Simulation summary

Task: estimate the PBEsol result for CoPt2 in Immm (spin spiral, turn angle 90°).
Answer: net magnetization 0.00 μB/atom

Task: estimate the r²SCAN result for Ti4CrN4 in I4/m (+3.6% biaxial strain in the (001) plane, other dimensions held).
Answer: net magnetization 0.27 μB/atom

Q: What does HSEsol give for CrMnAs2 in Pmn21 (under biaxial strain of -0.5% in the (100) plane) (remark: doubtful: it relaxed to a cell whose proportions differ from the given one's by over 8%)?
A: The net magnetization is 1.74 μB/atom.

Task: estimate the r²SCAN+SOC result for alpha-Sr2VO4.
Answer: net magnetization 0.14 μB/atom

Q: What does AM05 give for Fe2CoNiGe8 in Immm (+1.6% biaxial strain in the (010) plane)?
A: The net magnetization is 0.10 μB/atom.

Task: estimate the PBEsol result for YCo5 in P6/mmm (+2% strain applied along the [11-20] axis).
Answer: net magnetization 1.14 μB/atom
Experiment gives unstrained YCo5 (CaCu5 type, P6/mmm) a saturation moment per atom of 1.37 μB (1.4 K).

Q: What does HSE06 give for Mn3N in P6322 (under biaxial strain of +1.6% in the (10-10) plane)?
A: The net magnetization is 2.50 μB/atom.

Task: estimate the r²SCAN result for Co3Pt in I4/mmm (-4.5% strain applied along the [001] axis).
Answer: net magnetization 1.52 μB/atom

Q: What does HSE06 give for Mn2Sb3 in R-3c?
A: The net magnetization is 1.22 μB/atom.

Q: What does vdW-DF-cx give for Rh2VAl in Fm-3m?
A: The net magnetization is 0.37 μB/atom.

Q: What does r²SCAN give for LaIrSbO6 in P312 (-4.5% biaxial strain in the (0001) plane, other dimensions held)?
A: The net magnetization is 0.11 μB/atom.

Task: estimate the LDA result for Co7Al in Fm-3m.
Answer: net magnetization 1.17 μB/atom

Task: estimate the LDA result for CoPtAgCu in Pmm2 (lattice fixed to that of CoNiAgCu).
Answer: net magnetization 0.34 μB/atom

Task: estimate the PBEsol result for CoPt12Pd3 in P4/mmm.
Answer: net magnetization 0.25 μB/atom

Task: estimate the PBEsol+SOC result for Mn2CoSi in F-43m (lattice fixed to that of Mn2CoZn) (remark: doubtful).
Answer: net magnetization 0.75 μB/atom

Q: What does HSE06 give for W2MnPtNi2 in P4mm?
A: The net magnetization is 0.00 μB/atom.